BaThF6 (Fm-3m); PBEsol; volume 27.6 Å³ per atom
Ti2CoPb (F-43m), in the unit cell of Ti2CoAl; LDA; net moment 0.68 μB per atom